fluorinated monoclinic ZrO2(-111) surface at a F coverage of 18.0 nm⁻², reaction Zr(tfac)3* + F* + Htfac(g) → Zr(tfac)4* + HF(g) (tfac = trifluoroacetylacetonate) at a top Zr atom (originally bonded to 6 F; already out on the surface, 6.4 Å from its lattice site), rebuilt surface, 1.33 nm² simulation cell by HSE06-D3(BJ)//r²SCAN+rVV10 (remark: not checked against measurements; a state may be metastable; crowded by its periodic images; includes a rearrangement of the surface; the surface has many rebuilt forms, and lower ones may exist; the surface is metastable, as it has a lower form) → ligand-uptake reaction energy 0.35 eV
five-coordinate site of GaF3(01-12), reaction GaH2* + F* + SiH4(g) → GaH3* + SiH3F(g) at a top Ga atom (originally bonded to 5 F), A = 2.01 nm² per surface cell by r²SCAN+rVV10 (remark: not checked against measurements; a state may be metastable) → ligand-uptake reaction energy 0.24 eV
β-ZrF4(100) plus one ZrF4 formula unit, reaction ZrH2* + F* + H2(g) → ZrH3* + HF(g) at the added Zr atom (originally bonded to 6 F), A = 1.54 nm² per surface cell by r²SCAN+rVV10 (remark: not checked against measurements) → ligand-uptake reaction energy 2.09 eV
(111) crystal plane of beta-phase PbF2, as a surface, reaction Pb(Me2amd)* + F* + H(Me2amd)(g) → Pb(Me2amd)2* + HF(g) (Me2amd = N,N'-dimethylacetamidinate) at a top Pb atom (originally bonded to 7 F), A = 1.35 nm² per surface cell by ωB97M-V//r²SCAN+rVV10 (remark: not checked against measurements; may include a rearrangement of the surface) → ligand-uptake reaction energy 0.72 eV
α-AlF3(01-12) with one added AlF3 unit, reaction Al(CF3COO)2* + F* + CF3COOH(g) → Al(CF3COO)3* + HF(g) at the added Al atom (originally bonded to 5 F), 1.92 nm² cell by ωB97M-V//r²SCAN+rVV10 (remark: not checked against measurements; a state may be metastable) → ligand-uptake reaction energy 0.03 eV
GaN(0001), with three F for every four top Ga atoms, reaction GaBr* + F* + HBr(g) → GaBr2* + HF(g) at a top Ga atom (originally bonded to 3 N and 3 F), 1.40 nm² cell by r²SCAN+rVV10 (remark: not checked against measurements; a state may be metastable; the polar slab has an unscreened field) → ligand-uptake reaction energy -0.56 eV
fluorinated α-Al2O3(0001), θ(F) = 10.2 nm⁻², reaction Al* + F* + HCOOH(g) → Al(HCOO)* + HF(g) at a top Al atom (originally bonded to 3 F and 3 O), rebuilt surface, 1.37 nm² simulation cell by ωB97M-V//r²SCAN+rVV10 (remark: not checked against measurements; the surface has many rebuilt forms, and lower ones may exist) → ligand-uptake reaction energy -1.17 eV
a-ZrF4, reaction Zr(OCH3)3* + F* + CH3OH(g) → Zr(OCH3)4* + HF(g) at a top Zr atom (originally bonded to 6 F), A = 1.39 nm² per surface cell by rev-vdW-DF2//r²SCAN+rVV10 (remark: not checked against measurements; a state may be metastable; one site of one small amorphous model) → ligand-uptake reaction energy 0.70 eV
NiF2 (110) surface, reaction Ni(OCH3)* + F* + Si(CH3)3(OCH3)(g) → Ni(OCH3)2* + SiF(CH3)3(g) at a top Ni atom (originally bonded to 5 F), A = 1.20 nm² per surface cell by r²SCAN+rVV10 (remark: not checked against measurements) → ligand-uptake reaction energy -0.39 eV
MnCl2 (10-14) surface, reaction Mn* + N2H4(g) → Mn(N2H4)* at a top Mn atom (originally bonded to 5 Cl), A = 1.58 nm² per surface cell by RPBE//r²SCAN+rVV10 (remark: not checked against measurements) → ligand-uptake reaction energy -0.56 eV